Calculated properties

Crystal & Symmetry & System & Method & Net spin on all the N atoms [electrons] & Net spin on all the O atoms [electrons] & Net spin on all the Sn atoms [electrons] \\
\hline
rutile SnO2 & P42/mnm & N on O's site next to N on O's site, charge -1, spin 1/2, about Cs symmetry & DD-PBE0 on HSE06 geometries & 0.96 & 0.06 & -0.02 \\